InAlBi2 (Amm2) was studied in TPSS, where its electronic density of states near the Fermi level (within about 0.2 eV) equals 0.382 states/eV per atom and its Fermi-surface average of vF equals 8.884 10⁵ m/s.
Within LDA, CdSnO2 (P4mm) is found to have a calculated band gap Eg of 0.46 eV.
As measured, LiCl (rock salt, Fm-3m) has a band gap of 9.4 eV (mostly low-temperature values). lithium chloride (LiCl) (Pm-3m) was studied in GW (G0W0 from LDA), where its calculated lowest direct band-gap energy E_dir equals 7.595 eV.
Within PBE, AlInN2 (R-3m) is found to have a theoretical density of 6.579 g/cm^3, a mean nearest-neighbor separation of 2.174 angstrom, an a-axis length of 3.103 angstrom, a c of 30.85 angstrom and an average distance from the Al site to its 6 nearest neighbors of 2.120 angstrom.